Computed values

Q: What does DFT (r2SCAN) give for Sc at the Σ9 symmetric tilt GB in fcc Cu with boundary plane (221) and tilt axis [1-10] (segregant areal density 1.3 nm^-2) (remark: this method missed its lab check)?
A: The segregation energy from its most stable site in bulk Cu (negative if bound) (most stable site) is -0.62 eV.